Computed values

Q: What does PBEsol give for the Ni_Li defect in Li2Ba2ZrS5 (C2/m) (sublattice concentration 1/6)?
A: The net spin moment of the cell is 1 μB and the largest spin moment on one atom is 0.683 μB.

Task: estimate the PBEsol result for the N_i⁰ defect in Mg14MnGa (P-6m2) (simulation box of 48 atoms) (remark: doubtful).
Answer: net spin moment of the cell 10.74 μB